Computed values

clean (111) surface of Pd, reaction WCl5 → WCl4* + Cl* (dissociative adsorption), 1.05 nm² surface cell; r2SCAN+rVV10 (remark: not checked against measurements; r2SCAN+rVV10's magnetism here may be an artefact); ΔE_rxn from the separated reactants to the product, at the most favourable site found: -3.90 eV